WC gives Cu2In (Cmcm, orthorhombic) (under biaxial strain of +1% in the (001) plane) a DOS within ~0.2 eV of EF of 0.282 states/eV per atom.
rSCAN gives As2Co2Ta (P-3m1, trigonal) (keeping the TaCo2P2 lattice) a DOS within ~0.2 eV of EF of 0.481 states/eV per atom.
DFT-HSE06 gives In4As3P (Cm) a formation energy referenced to the P63mc phases of InP and InAs of 4.839 meV/atom.
DFT-r2SCAN gives BiCaMgSbSr (Cmc21, orthorhombic) a mh* (harmonic average over directions) of 0.218 m0.